Computed values

r²SCAN predicts that a HfTi5N5(131) slab (Cm) has a γ_surf of 1.64 J/m2.
r²SCAN predicts that a cubic SrVO3(211) slab has a γ_surf of 1.02 J/m2.
r²SCAN predicts that a MgZr2H6(01-11) slab (P-3m1) has a γ_surf of 1.05 J/m2.
r²SCAN predicts that an orthorhombic Sr2SiO4(011) slab has a γ_surf of 0.94 J/m2.